Calculated properties

PBEsol + Landauer transport predicts that the Σ3 (112)[1-10] symmetric tilt grain boundary in L1₂ Al3Sc with Mn at the Al site (areal solute density 1.22 atoms/nm²) (remark: the same calculation in r2SCAN missed its lab check on pure metals' clean boundaries; what a magnetic solute adds depends strongly on the functional; may not be converged) has a specific resistance of one spin channel alone (spin up) of 3.78 fΩ m² and a specific resistance of one spin channel alone (spin down) of 3.48 fΩ m².
LDA + Landauer transport gives manganese occupying aluminum sites at a Σ7 (321)/[-111] symmetrical tilt boundary in NiAl with the CsCl structure (areal solute density 3.26 atoms/nm²) (remark: the same calculation in r2SCAN missed its lab check on pure metals' clean boundaries; the functionals differ widely on the added resistance; what a magnetic solute adds depends strongly on the functional; may not be converged) a specific resistance of one spin channel alone (spin up) of 1.23 fΩ m² and a specific resistance of one spin channel alone (spin down) of 1.96 fΩ m².
LDA + Landauer transport predicts that Co substituting for Al at the Σ7 (321)[-111] symmetric tilt grain boundary in CsCl-type RuAl (3.0 solute atoms per nm²) (remark: the same calculation in r2SCAN missed its lab check on pure metals' clean boundaries; what a magnetic solute adds depends strongly on the functional; may not be converged) has a specific resistance of one spin channel alone (spin up) of 2.11 fΩ m² and a specific resistance of one spin channel alone (spin down) of 2.16 fΩ m².